dehydroxylated α-quartz SiO<sub>2</sub>(0001) with a siloxane-bridge termination, band of the antisymmetric N-C stretch of CH3 bonded to N (mixed with the rock of CH3 bonded to N; one mode per cell) at the reacting site after the step SiMe3(NMe2) → SiMe3* + NMe2*, supercell cross-section 1.4 nm²
functional: DFT-PBEsol
remark: not checked against measurements; the product may have lower forms; rough, from few k-points
IR intensity per cell summed over both in-plane directions: 91 km/mol